{"compound": "Ca4PAsI2", "space_group": "C2/m", "system": "(010) surface, 10.9 Å film", "method": "PBE", "EA [eV]": 2.55}
{"compound": "rhombohedral ordered Ge0.5Si0.5C", "space_group": "R3m", "system": "Ge_C (q = 0) (next to 1 Ge and 3 Si), 28-atom supercell, elemental reference states", "method": "PBEsol", "ΔE_f [eV]": 3.01}